3C-SiC, point defect Tiᵢ, charge state +4, free-carrier scattering neglected, defect concentration 1 × 10²⁰ cm⁻³ by PBEsol (partly with r2SCAN force constants) + T-matrix and Boltzmann transport (remark: the same calculation in r2SCAN missed its lab check on dopants that give free carriers; the defect's scattering is probably a little low; from a small supercell, whose images affect the defect strongly) → mean phonon-defect scattering rate from the force-constant change alone (2 THz) 0.14 ns⁻¹, mean phonon-defect scattering rate from the force-constant change alone (3 THz) 0.84 ns⁻¹, mean phonon-defect scattering rate from the force-constant change alone (4 THz) 3.2 ns⁻¹, mean phonon-defect scattering rate from the force-constant change alone (6 THz) 26 ns⁻¹, mean phonon-defect scattering rate from the force-constant change alone (8 THz) 180 ns⁻¹, mean phonon-defect scattering rate from the force-constant change alone (12 THz) 240 ns⁻¹
V_O defect in amorphous In-Ga-Zn oxide, In/Ga/Zn = 1/1/4 by DD-PBE0 (remark: a learned potential made the glass; not checked against measurements; in r2SCAN it would probably ionise first at most sites; a larger cell would probably lower r2SCAN's barrier at most sites) → standard deviation over sites of the lowest single-hop barrier (charge 0, the vacancy moves) 0.43 eV
the gas-phase dissociative electron attachment e⁻ + TeH(NEtMe) → TeH + NEtMe⁻ by ωB97M-V//ωB97X-D3(BJ) (remark: not checked against measurements) → thermochemical threshold energy at 0 K 1.03 eV
Sn(NMe2)4 adsorbed on amorphous Si3N4 with 4.3 NH2 and 4.3 NH per nm², adsorbed without dissociation, 0.86/nm² by r2SCAN+rVV10 (remark: partly dissociated, with a bond stretched by over 18%; one small patch, and a learned potential made the glass; the surface is metastable, as it has a lower form; a bond of the surface opens) → net Bader charge on the adsorbate -0.12 e, vacuum level shift on adsorption -0.16 eV
the reaction AlF2I* → AlFI* + F* on Al/Rh-terminated RhAl(110) by harmonic transition-state theory on RPBE//rev-vdW-DF2 → log10 of the reaction probability per collision from the gas (300 °C) 0.0
amorphous In-Ga-Zn oxide (In:Ga:Zn = 1:3:6), O atom (bonded to 1 Ga and 3 Zn at 1.91 to 1.98 Å), defect-free, quenched sample 3 by r²SCAN (remark: such values missed their lab check; a learned potential made the glass; the sign means little, as η is near 1) → quadrupole coupling C_Q of ¹⁷O 1.81 MHz, field-gradient asymmetry η 0.91
three-coordinated Si defect (2 × Si, 1 × O neighbors) near the interface of Si(001) with a SiO₂/Hf₀.₅Zr₀.₅O₂ stack, SiO₂ next to the Si, d = 0.6 Å into Si, interface 1: upper Si(001)/SiO₂ by r²SCAN (remark: one site in one model; the same calculation in HSE06 failed its lab check) → transition level above valence band of Si (+1/0) 0.12 eV
Mg/Si co-substituted wurtzite AlN with cation-site fractions of 16.7% Mg and 16.7% Si, (0001) thin film under +3% biaxial strain, one quasirandom Al₃₂Mg₈Si₈N₄₈ supercell by DFT-LDA (remark: not checked against measurements) → lattice constant a 3.193 Å, lattice constant c 4.846 Å